Simulation summary

r²SCAN+rVV10 with HSE06 band edges predicts that P3̄m1 BaMg₂Bi₂(0001) grown on P6₃mc CdS(0001)A has a valence band discontinuity ΔEv (positive if higher in the film) of 1.94 eV and a conduction band discontinuity ΔEc (positive if higher in the film) of 0.321 eV.
r²SCAN+rVV10 with HSE06 band edges predicts that Fd3̄m Ge(100) grown on F4̄3m AlSb(100) has a valence band discontinuity ΔEv (positive if higher in the film) of 0.696 eV and a conduction band discontinuity ΔEc (positive if higher in the film) of -0.187 eV.
r²SCAN+rVV10 with HSE06 band edges gives Pm-3m SrTiO3(100) on R3m MoS2(0001) a valence band discontinuity ΔEv (positive if higher in the film) of -1.18 eV and a conduction band discontinuity ΔEc (positive if higher in the film) of 0.749 eV.
r²SCAN+rVV10 with HSE06 band edges gives Fd3̄m ZnAl₂O₄(111) grown on Cmcm Ta₃N₅(110) a valence band discontinuity ΔEv (positive if higher in the film) of -1.42 eV and a conduction band discontinuity ΔEc (positive if higher in the film) of 2.38 eV.
r²SCAN+rVV10 with HSE06 band edges gives F4̄3m ZnTe(110) grown on I4̄2d AgAlSe₂(101) a valence band discontinuity ΔEv (positive if higher in the film) of 0.454 eV and a conduction band discontinuity ΔEc (positive if higher in the film) of 0.176 eV.
r²SCAN+rVV10 with HSE06 band edges predicts that I4̄2d AgInSe₂(110) grown on P6₃/mmc WSe₂(0001) has a valence band discontinuity ΔEv (positive if higher in the film) of -0.701 eV and a conduction band discontinuity ΔEc (positive if higher in the film) of -1.23 eV.
r²SCAN+rVV10 with HSE06 band edges gives I4₁/amd YPO₄(110) grown on I4₁/amd YVO₄(110), coincidence cell 2 a valence band discontinuity ΔEv (positive if higher in the film) of 0.0291 eV and a conduction band discontinuity ΔEc (positive if higher in the film) of 3.45 eV.
r²SCAN+rVV10 with HSE06 band edges predicts that I-42d MgGeP2(101) on P63/mmc Na3As(10-10) has a valence band discontinuity ΔEv (positive if higher in the film) of -0.584 eV and a conduction band discontinuity ΔEc (positive if higher in the film) of 0.785 eV.
r²SCAN+rVV10 with HSE06 band edges gives I-43d Sc4C3(100) on Fm-3m YN(100) a valence band discontinuity ΔEv (positive if higher in the film) of 1.71 eV and a conduction band discontinuity ΔEc (positive if higher in the film) of 1.62 eV.
r²SCAN+rVV10 with HSE06 band edges predicts that F-43m AlAs(110) on P21/c Ca3WO6(001), fit 4 has a valence band discontinuity ΔEv (positive if higher in the film) of 2.91 eV and a conduction band discontinuity ΔEc (positive if higher in the film) of 0.273 eV.
r²SCAN+rVV10 with HSE06 band edges gives R3̄c Ba₃W₂O₉(011̄2) grown on P3̄m1 Mg₃Nb₆O₁₁(112̄0) a valence band discontinuity ΔEv (positive if higher in the film) of -3.61 eV and a conduction band discontinuity ΔEc (positive if higher in the film) of 0.131 eV.
r²SCAN+rVV10 with HSE06 band edges predicts that P6̄c2 BaTiSi₃O₉(0001) grown on I4₁/amd ZrSiO₄(100) has a valence band discontinuity ΔEv (positive if higher in the film) of 1.06 eV and a conduction band discontinuity ΔEc (positive if higher in the film) of -0.365 eV.
r²SCAN+rVV10 with HSE06 band edges predicts that Cmc2₁ Ge₂ON₂(110) grown on R3̄c NaNO₃(101̄4), coincidence cell 2 has a valence band discontinuity ΔEv (positive if higher in the film) of 1.09 eV and a conduction band discontinuity ΔEc (positive if higher in the film) of 0.416 eV.
r²SCAN+rVV10 with HSE06 band edges gives Fm3̄m PbS(111) grown on Pnma GeS(100) a valence band discontinuity ΔEv (positive if higher in the film) of 1.22 eV and a conduction band discontinuity ΔEc (positive if higher in the film) of -0.0258 eV.
r²SCAN+rVV10 with HSE06 band edges gives P4₂/mnm MgF₂(100) grown on Fm3̄m KH(100) a valence band discontinuity ΔEv (positive if higher in the film) of -6.02 eV and a conduction band discontinuity ΔEc (positive if higher in the film) of -0.895 eV.
r²SCAN+rVV10 with HSE06 band edges predicts that Aea2 Si₂CN₄(100) grown on Fm3̄m PbPo(100) has a valence band discontinuity ΔEv (positive if higher in the film) of -2.28 eV and a conduction band discontinuity ΔEc (positive if higher in the film) of 3.35 eV.
r²SCAN+rVV10 with HSE06 band edges predicts that I4/mmm BaO₂(001) grown on Fd3̄m Si(100) has a valence band discontinuity ΔEv (positive if higher in the film) of -3.62 eV and a conduction band discontinuity ΔEc (positive if higher in the film) of -0.882 eV.
r²SCAN+rVV10 with HSE06 band edges predicts that F4̄3m GaN(111)A grown on P6₃/mmc Al₅C₃N(0001) has a valence band discontinuity ΔEv (positive if higher in the film) of -0.942 eV and a conduction band discontinuity ΔEc (positive if higher in the film) of -0.239 eV.
r²SCAN+rVV10 with HSE06 band edges gives Pnma LaGaO3(100) on F-43m ZnSe(110) a valence band discontinuity ΔEv (positive if higher in the film) of -2.82 eV and a conduction band discontinuity ΔEc (positive if higher in the film) of 0.340 eV.
r²SCAN+rVV10 with HSE06 band edges predicts that F4̄3m TaRuSb(110) grown on I4̄2d CuGaS₂(110) has a valence band discontinuity ΔEv (positive if higher in the film) of 0.426 eV and a conduction band discontinuity ΔEc (positive if higher in the film) of -0.511 eV.
r²SCAN+rVV10 with HSE06 band edges gives P3̄m1 Nd₂O₂Se(011̄1) grown on Fd3̄m Si(110), coincidence cell 3 (remark: 4f levels left out) a valence band discontinuity ΔEv (positive if higher in the film) of -1.21 eV and a conduction band discontinuity ΔEc (positive if higher in the film) of 0.655 eV.
r²SCAN+rVV10 with HSE06 band edges gives R3̄m MgCN₂(011̄2) grown on Pnma CaH₂(100) a valence band discontinuity ΔEv (positive if higher in the film) of -0.399 eV and a conduction band discontinuity ΔEc (positive if higher in the film) of 0.498 eV.
r²SCAN+rVV10 with HSE06 band edges predicts that R3̄m Al₄C₃(0001) grown on P3̄m1 La₂O₃(0001) has a valence band discontinuity ΔEv (positive if higher in the film) of 1.98 eV and a conduction band discontinuity ΔEc (positive if higher in the film) of -1.15 eV.
r²SCAN+rVV10 with HSE06 band edges gives P6₃/mmc LiO(112̄0) grown on F4̄3m AlP(110) a valence band discontinuity ΔEv (positive if higher in the film) of -1.79 eV and a conduction band discontinuity ΔEc (positive if higher in the film) of 0.308 eV.